Crystal; Symmetry; System; Method; Remark; Result
appearance of H⁺ from gaseous SnH₂(PH₃) under electron impact (co-products: SnH(PH₃) + 2 e⁻); -; -; ωB97M-V//ωB97X-D3(BJ); not checked against measurements; minimum energy thermochemically required for the reaction at 0 K 16.14 eV
amorphous indium gallium zinc oxide with an atomic ratio of In:Ga:Zn = 1:1:4; -; "O atom (neighbours Ga at 1.88 Å (which has 3 O), Zn at 1.95 Å (4 O), Zn at 2.01 Å (4 O), In at 2.39 Å (5 O); 2.67 Å from the defect) at an O vacancy holding one H (charge -1; as H on metal; the missing O was bonded to 1 In, 1 Ga and 1 Zn; nearest metals Ga at 2.0 Å, In at 2.1 Å, Zn at 2.4 Å, In at 3.2 Å and Zn at 3.5 Å)"; LAK ΔSCF on r²SCAN geometries; "not checked against measurements; a learned potential made the glass; it may ionize in a larger cell; metals trap two of the electrons, and in HSE06 such forms are almost never as stable as charge +1; without the cell's charged background, about 0.2 eV higher per unit of positive charge"; ΔBE(O 1s) relative to the O mean in the defect-free film -0.18 eV
the gas-phase silylation TaBr5 + SiH2Cl2 → Ta(SiHCl2)Br4 + HBr; -; -; transition-state theory with Eckart tunneling on PW6B95-D3(BJ)//ωB97X-D3(BJ); not checked against measurements; "decadic logarithm of the reaction rate constant in cm³ per molecule per second at 100 °C in the high-pressure limit -32.7; decadic logarithm of the reaction rate constant in cm³ per molecule per second at 200 °C in the high-pressure limit -28.9; decadic logarithm of the reaction rate constant in cm³ per molecule per second at 300 °C in the high-pressure limit -26.4; decadic logarithm of the reaction rate constant in cm³ per molecule per second at 400 °C in the high-pressure limit -24.6"
bare NiSi(010), in the setting Pnma, whose b is the shortest axis; -; O atom (bonded to H and C, and to Ni of the surface) of intact adsorbed HCOOH, coverage 0.89 per nm²; RPBE ΔSCF on r²SCAN+rVV10 geometries; "not checked against measurements; the thin slab distorts; the surface is metastable, as it has a lower form"; ΔBE(O 1s) vs. O bonded to H and C in HCOOH(g), bare-surface work function added -3.27 eV
complexation of aqueous WO₂(OH)₂(H₂O)₂ by C₆H₅NO₂ to form WO₂(C₆H₄NO₂)(OH)(H₂O) plus 2 H₂O; -; ligand, in any protonation state: picolinate; PBE0-D3(BJ)/SMD//B3LYP-D4 with no outer waters; not checked against measurements, and ωB97M-V/SMD's mean absolute error on binding constants is 8.1 log units; log K at 25 °C 6.4
a 5-layer stack of BN in Ab Bc Cb Bc Cb stacking; -; sites lettered from the bottom, anions in capitals; optB86b-vdW; not checked against measurements; "unit-cell parameter frozen at the single-layer value 2.510 Å; interlayer binding energy per interface 25.40 meV/Å²; Δφ (electrostatic potential in vacuum, above minus below) 143.4 mV; 2D sheet polarization normal to the plane (positive toward the top) 1.270 pC/m"
thermal (plasma-free) ALD of Mo on Mo(321), MoCl₄ + HCOOH chemistry; -; doses: 10 Pa for 2 s then 100 Pa for 10 s, with 5 s purges; a mean-field microkinetic model on RPBE//rev-vdW-DF2 (worse than guessing on published processes); "this model missed its lab check; every site acts as a step edge in the model; etching; that may be false, as this functional puts deposition too far uphill"; net Mo atom uptake per ALD cycle at 400 °C -2.3 atoms/nm²
HfO2; Pca21; Si on Hf's site next to a vacancy of Hf, in the lowest form on its migration path; DFT-PBEsol; "a rival form or path lies close; not checked against measurements"; "lowest principal value of the force dipole tensor at defect charge q = -4, Fermi level at the top of the valence band (positive when it dilates the crystal) 12.0 eV; elastic dipole P_mid (intermediate eigenvalue, positive for outward expansion of the crystal), charge -4, EF = VBM 17.7 eV; maximum principal elastic dipole, charge -4, EF − E_VBM = 0 (positive for expansion) 23.5 eV"
cobalt disilicide; -; (553) surface plane, fluorite structure, unreconstructed, terrace ending in a whole Si-Co-Si layer, vicinal to (111), third lowest-energy edge termination in PBEsol at midway chemical potentials, whose least coordinated atom is Co with 4 neighbours, with 1 fewer Si atom per period than the crystal and its terraces would have; RPBE on rescaled PBEsol geometries; not checked against measurements; WF 4.63 eV
gaseous CH2CN; -; name: cyanomethyl radical; ωB97M-V//ωB97X-D3(BJ); -; "energy of the relaxed cation relative to the cation at the neutral geometry -0.01 eV; anion relaxation energy (E_relaxed − E_neutral geometry) -0.02 eV"
H₂ as a molecular interstitial in an amorphous oxide with cation composition In:Ga = 1:2; -; mean over sites beside voids; HISS + transition-state theory with r²SCAN prefactors; "a learned potential made the glass; not checked against measurements"; "log₁₀(k/s⁻¹) of the lowest-barrier H₂ migration hop at 100 °C, q = 0 -2.0; log₁₀(k/s⁻¹) of the lowest-barrier H₂ migration hop at 250 °C, q = 0 2.1; log₁₀(k/s⁻¹) of the lowest-barrier H₂ migration hop at 400 °C, q = 0 4.4"
the gas-phase dissociation YCl2(SH) → YCl(SH) + Cl; -; -; B2GP-PLYP-D3(BJ)//ωB97X-D3(BJ); not checked against measurements; bond dissociation energy at 0 K 5.29 eV